Computed values

We ran DFT (PBEsol) on ordered Ba₀.₅Sr₀.₅TaO₃ (space group P4/mmm) (+0.8% strain applied along the [100] axis) and found that its strain energy per atom is 0.688 meV per atom and its stress along the uniaxial loading direction (positive for tension) is 2.338 GPa.
We ran PET-OMat-S (machine-learned potential) on Co₂Ir (space group P3m1) ((0001) in-plane biaxial strain of -2%) and found that its strain energy per atom is 14.36 meV per atom and its average in-plane stress (tensile positive) is -9.603 GPa.
When In₂SSe₂ (space group P3̄m1) ((0001) in-plane biaxial strain of +1%) is calculated with r²SCAN+D3(BJ), the strain energy per atom is 1.942 meV per atom and the average in-plane stress (tensile positive) is 1.237 GPa.
When ordered HgS₀.₅Te₀.₅ (space group P4̄m2) ((001) in-plane biaxial strain of +1%) is calculated with Stillinger-Weber (force field), the strain energy per atom is 0.905 meV per atom and the average in-plane stress (tensile positive) is 0.505 GPa.
We ran PET-MAD-S 1.6 (machine-learned potential) on ordered Sn₀.₅Ge₀.₅O₂ (space group Cmmm) (+3% strain applied along the [001] axis) and found that its strain energy per atom is 9.778 meV per atom and its stress along the uniaxial loading direction (positive for tension) is 9.534 GPa.
When Mn2IrCoGe2 (space group P-6m2) (+2% biaxial strain in the (0001) plane) is calculated with r2SCAN meta-GGA (remark: doubtful), the strain energy per atom is 13.02 meV per atom and the average in-plane stress (tensile positive) is 7.210 GPa.
We ran PET-OMat-S (machine-learned potential) on FeAsS (space group P21/c) (-1% biaxial strain in the (100) plane) and found that its strain energy per atom is 3.630 meV per atom and its average in-plane stress (tensile positive) is -4.077 GPa.
We ran BLYP+D3 on MgZn3O4 (space group Pmm2) (+1.5% biaxial strain in the (001) plane, other dimensions held) and found that its strain energy per atom is 4.209 meV per atom and its average in-plane stress (tensile positive) is 3.463 GPa.
We ran DFT (PBEsol) on rock-salt LiCl (+1.6% strain applied along the [001] axis) and found that its strain energy per atom is 0.571 meV per atom and its stress along the uniaxial loading direction (positive for tension) is 0.790 GPa.
When WSSe (space group Pm) (-3.6% biaxial strain in the (001) plane, other dimensions held) is calculated with PET-MAD-S 1.6+D3(BJ) (machine-learned potential), the strain energy per atom is 44.39 meV per atom and the average in-plane stress (tensile positive) is -10.60 GPa.
We ran PET-OMat-S (machine-learned potential) on Al₈C₃Si₃ (space group Cm) (+2% biaxial strain in (001), no Poisson relaxation) and found that its strain energy per atom is 8.325 meV per atom and its average in-plane stress (tensile positive) is 3.984 GPa.
We ran PBE+D3(BJ) on ordered Hf₀.₅Zr₀.₅SSe (space group P3m1) ((0001) in-plane biaxial strain of -1.2%) and found that its strain energy per atom is 3.626 meV per atom and its average in-plane stress (tensile positive) is -1.993 GPa.
When Nb₂ZrPb₃O₉ (space group P4/mmm) (+2% biaxial strain in (001), no Poisson relaxation) is calculated with r2SCAN meta-GGA (remark: doubtful), the strain energy per atom is 13.65 meV per atom.
When SnNiRuSi (space group Pmn2₁) ((100) in-plane biaxial strain of +0.8%) is calculated with PET-MAD-S 1.6 (machine-learned potential), the strain energy per atom is 1.349 meV per atom and the average in-plane stress (tensile positive) is 1.625 GPa.
We ran CHGNet 0.3.0 (machine-learned potential) on TiWO₄ (space group P4̄2₁m) ((001) in-plane biaxial strain of +3%) (remark: doubtful: it relaxed to a cell whose proportions differ from the given one's by over 8%) and found that its strain energy per atom is 5.986 meV per atom and its average in-plane stress (tensile positive) is 3.701 GPa.
When GeSi11 (space group P-4m2) (+3.6% biaxial strain in the (001) plane) is calculated with GFN1-xTB (tight binding), the strain energy per atom is 21.28 meV per atom and the average in-plane stress (tensile positive) is 4.057 GPa.
We ran DFT (PBEsol) on SnPbBa₂O₆ (space group P4/mmm) (-0.75% strain applied along the [100] axis) and found that its strain energy per atom is 0.575 meV per atom and its stress along the uniaxial loading direction (positive for tension) is -1.494 GPa.
When Ni₃Fe₅ (space group C222) ((001) in-plane biaxial strain of -1%) is calculated with SevenNet-0 (machine-learned potential), the strain energy per atom is 1.719 meV per atom and the average in-plane stress (tensile positive) is -2.434 GPa.
We ran DFT (PBEsol) on ordered Cd₀.₅Zn₀.₅O (space group P4̄m2) ((001) in-plane biaxial strain of +1.2%) and found that its strain energy per atom is 0.765 meV per atom and its average in-plane stress (tensile positive) is 0.759 GPa.
We ran DFT (PBE) on ordered Na₃.₅Li₀.₅B₂O₅ (space group P1) ((001) in-plane biaxial strain of -1%) and found that its strain energy per atom is 0.554 meV per atom and its average in-plane stress (tensile positive) is -0.603 GPa.
We ran DFT (PBEsol) on NiCo₂FeB₄ (space group Pm) (+2% strain applied along the [010] axis) and found that its strain energy per atom is 2.815 meV per atom and its stress along the uniaxial loading direction (positive for tension) is 6.583 GPa.
We ran DFT (PBEsol) on GaBN₂ (space group P3m1) ((0001) in-plane biaxial strain of +0.8%) and found that its strain energy per atom is 1.681 meV per atom and its average in-plane stress (tensile positive) is 4.132 GPa.
We ran SevenNet-0+D3(BJ) (machine-learned potential) on Ga₃In₃S₂Se₄ (space group Cm) ((001) in-plane biaxial strain of -0.75%) and found that its strain energy per atom is 0.554 meV per atom and its average in-plane stress (tensile positive) is -0.464 GPa.
When In3AlO6 (space group R3) (+1.6% biaxial strain in the (0001) plane, other dimensions held) is calculated with SevenNet-l3i5 (machine-learned potential), the strain energy per atom is 8.025 meV per atom and the average in-plane stress (tensile positive) is 6.483 GPa.
We ran DFT (PBE) on GeSi2N4 (space group Cc) (-3% biaxial strain in the (001) plane, other dimensions held) and found that its strain energy per atom is 35.27 meV per atom and its average in-plane stress (tensile positive) is -19.00 GPa.
We ran PET-OMAD-S (machine-learned potential) on RuCoAl2 (space group P21) (+3% biaxial strain in the (100) plane) and found that its strain energy per atom is 20.39 meV per atom and its average in-plane stress (tensile positive) is 8.021 GPa.
We ran Tersoff (force field) on ordered Ge₀.₂Si₀.₈ (space group R3̄m) ((0001) in-plane biaxial strain of -0.5%) and found that its strain energy per atom is 0.681 meV per atom and its average in-plane stress (tensile positive) is -1.065 GPa.
When ordered Sc₀.₂₅Ga₀.₂₅Al₀.₅N (space group P3m1) ((0001) in-plane biaxial strain of -1.5%) is calculated with PET-OMat-S (machine-learned potential), the strain energy per atom is 5.882 meV per atom and the average in-plane stress (tensile positive) is -5.446 GPa.
When AlBN2 (space group P3m1) (+3% biaxial strain in the (0001) plane) is calculated with PET-OMat-S (machine-learned potential), the strain energy per atom is 25.16 meV per atom and the average in-plane stress (tensile positive) is 15.23 GPa.
We ran DFT (PBEsol) on β-Si₃N₄ (uniaxial strain ∥ [0001]: +2%, transverse dimensions constant) and found that its strain energy per atom is 6.664 meV per atom and its stress along the uniaxial loading direction (positive for tension) is 10.13 GPa.
We ran rigid-ion Morse (force field) on Zn₆MgO₇ (space group Cm) ((001) in-plane biaxial strain of +1%) and found that its strain energy per atom is 0.849 meV per atom and its average in-plane stress (tensile positive) is 1.138 GPa.
When FePdPt2 (space group Pmmm) (+1.5% shear strain between [010] and [100]) is calculated with EAM (force field), the strain energy per atom is 0.978 meV per atom and the shear stress τ is 1.507 GPa.